According to HSE06-D3//r2SCAN+rVV10, hydroxylated monoclinic ZrO$_2$(001) with 7.5 bridging OH per nm² and atomic F adsorbed (coverage 0.93 per nm²) (remark: not checked against measurements; a bond of the surface opens) has an adsorption energy (negative if bound) of -2.28 eV and an adsorption energy (against half a free F2 molecule) of -1.51 eV.
According to RPBE-D3//r2SCAN+rVV10, hydroxylated bixbyite In$_2$O$_3$(111) (3.4 bridging OH per nm²) with adsorbed WF$_6$ (coverage 0.56 per nm², intact) (remark: not checked against measurements; at best metastable, as a reacted form is lower in r2SCAN+rVV10; a bond of the surface opens) has an adsorption energy (negative if bound) of -1.03 eV.
At the rev-vdW-DF2 level, AlH2(N(CH3)2) adsorbed on Al-terminated RuAl(100) (remark: this method missed its lab check) shows an adsorption energy (negative if bound) of -2.71 eV and a formation energy (against Al(s), CH4(g), NH3(g) and H2(g)) of -0.34 eV.
According to CCSD(T)-corrected RPA+rSE//r2SCAN+rVV10, NH$_3$(ads) on β-Si$_3$N$_4$(0001), surface termination 6.0 OH/nm² + 6.0 NH/nm² (coverage 0.67 per nm², intact) (remark: not checked against measurements; the surface is metastable, as it has a lower form) has an adsorption energy (negative if bound) of -0.59 eV.
At the HSE06-D3//r2SCAN+rVV10 level, MeSH adsorbed on amorphous Al2O3 with 7.2 OH per nm² (coverage 0.90 per nm², intact) (remark: not checked against measurements; one small patch, and a learned potential made the glass; the surface is metastable, as it has a lower form) shows an adsorption energy (negative if bound) of -0.83 eV.
According to HSE06-D3//r2SCAN+rVV10, COF$_2$-adsorbed α-cristobalite SiO$_2$ (101) surface, 4.9 single silanol groups/nm² (coverage 0.61 per nm², intact) (remark: the same calculation in r2SCAN+rVV10 missed its lab check; at best metastable, as a reacted form is lower in r2SCAN+rVV10) has an adsorption energy (negative if bound) of -0.42 eV.
At the r2SCAN+rVV10 level, OH adsorbed on hydroxylated monoclinic HfO2(-111), with 2.3 terminal OH, 2.3 bridging OH and 2.3 H2O per nm² (coverage 0.76 per nm², intact) (remark: not checked against measurements) shows an adsorption energy (negative if bound) of -1.47 eV.
According to HSE06-D3//r2SCAN+rVV10, hexafluorobutadiene adsorbed on AlN(0001), with NH2 on three in four of the top Al atoms and NH3 on the rest (coverage 1.00 per nm², intact) (remark: not checked against measurements; the slab has an unscreened polarization field; at best metastable, as a reacted form is lower in r2SCAN+rVV10) has an adsorption energy (negative if bound) of -0.37 eV.
At the ωB97M-V//r2SCAN+rVV10 level, H$_2$ on the bare p(2×2)-reconstructed Si(100) surface with buckled dimers (coverage 0.85 per nm², intact) (remark: the same calculation in r2SCAN+rVV10 missed its lab check) shows an adsorption energy (negative if bound) of -0.10 eV.
According to optB88-vdW//rev-vdW-DF2, CH$_3$NH$_2$ adsorbed on the Si-terminated (112) surface of tetragonal MoSi$_2$ (remark: the same calculation in rev-vdW-DF2 missed its lab check) has an adsorption energy (negative if bound) of -1.24 eV and a formation energy (against CH4(g), NH3(g) and H2(g)) of -0.21 eV.
According to rev-vdW-DF2, AlMe2(OiPr) adsorbed on TiN(111), with a full layer of O in the places of the next N, and H on one O in three (coverage 1.08 per nm², intact) (remark: not checked against measurements; an idealized termination; counts from the monomer, though the vapour can be largely dimers; at best metastable, as a reacted form is lower in r2SCAN+rVV10) has an adsorption energy (negative if bound) of -0.62 eV.
At the r2SCAN+rVV10 level, NH$_3$ on unpassivated, bare Mo(110) (coverage 0.89 per nm², intact) (remark: this method missed its lab check) shows an adsorption energy (negative if bound) of -1.22 eV.
At the r2SCAN+rVV10 level, SiCl4 adsorbed on diamond(111), with one H on each top C atom (coverage 1.14 per nm², intact) (remark: not checked against measurements) shows an adsorption energy (negative if bound) of -0.35 eV.
At the vdW-DF2 level, HF on unpassivated, bare Ru(10$\bar{1}$0) (coverage 1.09 per nm², intact) (remark: the same calculation in r2SCAN+rVV10 missed its lab check) shows an adsorption energy (negative if bound) of -0.25 eV.
At the HSE06-D3//r2SCAN+rVV10 level, WF$_6$/fluorinated rutile-SnO$_2$(110) (F_t 4.7 nm⁻², F_br 4.7 nm⁻²) (coverage 0.78 per nm², intact) (remark: not checked against measurements; depends on the slab's thickness) shows an adsorption energy (negative if bound) of -0.41 eV.
At the optB88-vdW//rev-vdW-DF2 level, TiBr$_4$ adsorbed on the Si-terminated TiSi(210) surface (b < c < a) (remark: the same calculation in rev-vdW-DF2 missed its lab check) shows an adsorption energy (negative if bound) of -2.49 eV and a formation energy (against Ti(s), HBr(g) and H2(g)) of -7.65 eV.
At the CCSD(T)-corrected RPA+rSE//r2SCAN+rVV10 level, H$_2$O on 4H-SiC(000$\bar{1}$) terminated by one H atom per surface C atom (coverage 1.02 per nm², intact) (remark: not checked against measurements) shows an adsorption energy (negative if bound) of -0.12 eV.
At the ωB97M-V//r2SCAN+rVV10 level, AlCl3 adsorbed on fluorinated anatase TiO2(001), with 4.7 terminal F per nm² (coverage 0.78 per nm², intact) (remark: not checked against measurements; the real surface's reconstruction is left out; counts from the monomer, though the vapour can be largely dimers) shows an adsorption energy (negative if bound) of -1.82 eV.
At the optB88-vdW//rev-vdW-DF2 level, HF/NiAl(110) with mixed Al/Ni termination (remark: the same calculation in rev-vdW-DF2 missed its lab check) shows an adsorption energy (negative if bound) of -0.24 eV.
According to HSE06-D3//r2SCAN+rVV10, SiH3(NMe2) adsorbed on a free monolayer of MoS2 (coverage 0.72 per nm², intact) (remark: not checked against measurements) has an adsorption energy (negative if bound) of -0.64 eV.
According to HSE06-D3//r2SCAN+rVV10, NH3 adsorbed on GaN(0001), with H on three in four of the top Ga atoms (coverage 0.95 per nm², intact) (remark: not checked against measurements; the slab has an unscreened polarization field) has an adsorption energy (negative if bound) of -2.01 eV.
At the optB88-vdW level, CH$_3$F adsorbate on a clean TiSi$_2$(001) substrate (C54 phase) (coverage 0.64 per nm², intact) (remark: not checked against measurements; the thin slab distorts; the surface is metastable, as it has a lower form) shows an adsorption energy (negative if bound) of -0.68 eV.
At the rev-vdW-DF2 level, HCN on Al-terminated γ-TiAl(110) (remark: this method missed its lab check) shows an adsorption energy (negative if bound) of -2.53 eV and a formation energy (against CH4(g), NH3(g) and H2(g)) of 0.68 eV.
According to optB88-vdW//rev-vdW-DF2, SiH$_3$N(CH$_3$)$_2$/NiSi(111) with mixed Ni/Si termination (remark: the same calculation in rev-vdW-DF2 missed its lab check; some starts fell apart, so it may be short-lived) has an adsorption energy (negative if bound) of -1.24 eV and a formation energy (against CH4(g), NH3(g), SiH4(g) and H2(g)) of 0.34 eV.